RPBE on r2SCAN geometries gives one impact of a neutral 6.8 eV Xe atom on clean (111) surface of platinum (target at 0 K, bombarded at 30° to the normal, line of incidence 1.00 and 1.90 Å from two Pt atoms in the top surface plane, when the incident particle experiences the largest force) (remark: not checked against measurements; one trajectory, not a mean) a potential energy relative to the slab at rest and the projectile at infinity of 4.74 eV.